DFT results

Formula; Symmetry; Theory; Calculated band gap [eV]
K3SrTlSn3; No. 9; hybrid DFT (HSE06); 0.61
Rb4Tl4ZnTe5; No. 82; r2SCAN+rVV10; 1.52
KCuMnSe2; No. 119; hybrid DFT (HSE06); 2.56
AgPb2SbTe4; No. 123; hybrid DFT (HSE06); 0.00
LuBiWO6; P-1; hybrid DFT (HSE06); 3.75
HfTaN3; No. 62; hybrid DFT (HSE06); 2.18
BeSiF6; No. 225; hybrid DFT (HSE06); 10.52
La3Y5Mg5Zn2; No. 107; DFT (r2SCAN); 0.00